Calculated properties

optB88-vdW predicts that Pd$_{3}$Ag$_{2}$Sb [Cmmm] has an electronic density of states near the Fermi level (within about 0.2 eV) of 0.466 states/eV per atom.